Simulation summary

rev-vdW-DF2 run on atomic F adsorbate on the Ti(0001) slab, 1.9 F atoms/nm², most stable site (remark: magnetic, but relaxed without spin) finished: height of the fluorine atom over the uppermost atoms of the pristine surface = 1.26 angstrom, d_min(F–Ti) = 2.09 angstrom, QTAIM charge of F = -0.80 e
optB88-vdW//rev-vdW-DF2 run on SiH2I2* dissociation to SiHI2* and H* on C54-phase TiSi2(131) with mixed Si/Ti termination (indexed with a < b < c) (remark: the same calculation in rev-vdW-DF2 missed its lab check; an adsorbate has partly split; it probably has a faster way to split) finished: reaction barrier measured from the adsorbed reactant = 0.40 eV
DFT-HSE06 run on α-Al2O3 in R-3c, Mg on Al's site next to a vacancy of Al, in its lowest form at each charge (remark: the spin is unsure; the pair may not be bound; the supercell may bias an open shell's anisotropy; its two charges lie on unlike sites or axes; a charge isn't stable at this strain; not checked against measurements) finished: (-1/-2) charge transition level above the VBM at +2% biaxial strain in the (001) plane = 1.716 eV
r²SCAN+rVV10//rev-vdW-DF2 run on reaction Ir(MeCp)(cod)* → Ir(MeCp)* + cod* on Ir(211) precovered with 1.1 (MeCp) per nm², 1.82 nm² cell, cod: 1,5-cyclooctadiene (remark: the same calculation in rev-vdW-DF2 missed its lab check on clean surfaces' barriers; an adsorbate's ring lies on the surface, and has nearly left its metal; DFT didn't follow the whole path) finished: reaction barrier measured from the adsorbed reactant = 0.75 eV
DFT-r2SCAN run on luzonite Ga3AlAs4, Pd_i, an ordered alloy finished: Bader charge on Pd for defect charge state q = +1 = -0.19 e, Bader charge on Pd for defect charge state q = 0 = -0.42 e
r²SCAN+rVV10 run on Sr+Mo co-substituted HfO2 with the tetragonal P42/nmc structure (cation-site fractions: 6.25% Sr, 6.25% Mo), stress-free, one quasi-random Hf28Sr2Mo2O64 cell (remark: the tetragonal cell is distorted, and is tetragonal only on average) finished: calculated density = 9.822 g/cm^3, effective phonon frequency of the polar modes = 247 cm⁻¹
PBE0-D3(BJ)/SMD//B3LYP-D4 run on Ge-Si bond breaking by HF2⁻(aq) in SiGe modeled as a Ge(OH)F2-SiH3 cluster, 3 further explicit waters, etchant at 1 mol/L, associative path (remark: this method missed its lab check; ωB97M-V's barriers for Ge and SiGe are far above those from measured etch rates) finished: Gibbs free energy barrier at 25 °C (largest rise from the reactants or any preceding minimum, including off-path minima) = 146.7 kJ/mol, log10(k_Eyring/s⁻¹) per bond at 25 °C with 1 mol/L etchant = -12.9
DFT-HSE06 run on interstitial H defect near the a-Al2O3/β-Ga2O3 interface with (-201) orientation, 4.7 Å into the amorphous Al2O3 from interface 1, bonded to 1 O at charge +1, bonded to 2 Al at charge -1 (remark: one site in one model; one charge is only metastable; its depth differs with its charge; this method missed its lab check; includes rebonding) finished: vertical level above valence band of β-Ga2O3 (charge 0 to +1) = 0.83 eV, structural relaxation energy after vertical charging, q = 0 to q = +1 = 5.94 eV, configuration coordinate displacement ΔQ for the +1/0 transition = 4.0 amu^½ Å
RPBE ΔSCF on r²SCAN+rVV10 geometries run on uncovered, distorted (100) face of TaN in its cubic phase, Al atom (bonded to O and 2 C, and to N of the surface) of intact adsorbed AlMe2(OiPr), coverage 0.65 per nm² (remark: not checked against measurements; the thin slab distorts; the surface is metastable, as it has a lower form; the slab is probably too thin, so it may be 0.4 eV off) finished: core-level Al 2p3/2 binding-energy shift (relative to Al bonded to O and 2 C in gaseous AlMe2(OiPr), after adding the adsorbate-free surface's work function) = -2.11 eV
DFT-r2SCAN run on A-lanthanum(III) oxide, Y_La-H_i pair, charge -1 finished: net atomic charge from Bader analysis for one O atom 3.2 Å from the center of the defect = -1.45 e, average Bader charge of 2 O atoms 3.8 Å from the defect center = -1.39 e, average Bader charge of 2 O atoms 4.1 Å from the defect center = -1.36 e, average Bader charge of 2 La atoms 4.6 Å from the defect center = 2.08 e, net atomic charge from Bader analysis for one O atom 4.9 Å from the center of the defect = -1.45 e, net atomic charge from Bader analysis for one O atom 5.0 Å from the center of the defect = -1.36 e
r²SCAN + one-dimensional multiphonon theory with HSE06 coupling run on beta-trisilicon tetranitride in P6_3/m, hexagonal, H_i-H_i pair, net spin 1 μB at charge -1 and 0 μB at charge -2, in a metastable form at charge -2 (remark: one charge is never the lowest (negative U); the pair isn't bound at some charges; such values missed their lab check badly, and real capture can be far faster) finished: electron capture cross section by direct multiphonon emission at 300 K for the defect in charge state -1 = 2.4e-23 cm²
RPBE on r²SCAN geometries run on divanadium nitride (V2N) in P-31m, trigonal, Na diffusion by exchange with a vacancy, on V's site, paired with a vacancy of V (remark: not checked against measurements) finished: solute–vacancy binding energy (positive = attractive) = 0.86 eV